GGA-PBEsol gives the (110) face of FeCoNiAl in P4mm, #99 (d_slab = 6.1 Å) a surface energy of 2.0 J m-2.